Calculated properties

## alpha-quartz SiO2, Ir_{Si} center, charge 0, spin 3/2, about C1 symmetry, nucleus: Ir with 4 O at 1.84 to 1.86 Å, part of the defect and with the most spin
HSE06 hybrid DFT results
remark: transition-metal guests' couplings missed their lab check; the orbital term is left out, and may be large; the isotropic part lacks core polarization; in a test radical the isotropic part was over 25% off the all-electron value
axial ¹⁹³Ir hyperfine coupling b (A∥ = a + 2b): -2.50 MHz

## SF4/a-HfO2 with 6.7 surface OH groups per nm², non-dissociative adsorption, θ = 0.84 nm⁻²
rev-vdW-DF2//r2SCAN+rVV10 results
remark: not checked against measurements; one small patch, and a learned potential made the glass
adsorption energy E_ads (negative = exothermic): -0.80 eV